- orthorhombic SnZnN2 (space group Pna21, no. 33): DFT (PBEsol) crystal density 6.58 g/cm3, energy relative to competing phases -46 meV per atom
- rhombohedral V2Ba3O8 (space group R-3m, no. 166): DFT (r2SCAN) crystal density 5.16 g/cm3, energy relative to competing phases -141 meV per atom, energy of cohesion 6.07 eV/atom; vs measured: density = 5.14 g/cm³ (hexagonal, 298 K)
- tetragonal Re5Ta2GeB2 (space group P4/mbm, no. 127): DFT (r2SCAN) crystal density 17.26 g/cm3, energy of cohesion 7.26 eV/atom, electronic density of states at the Fermi level N(EF) 0.537 per eV per atom
- trigonal Ti6Sc3N8 (space group P-31m, no. 162): DFT (r2SCAN) crystal density 4.90 g/cm3, energy relative to competing phases 9 meV per atom, energy of cohesion 6.58 eV/atom, electronic density of states at the Fermi level N(EF) 0.28 per eV per atom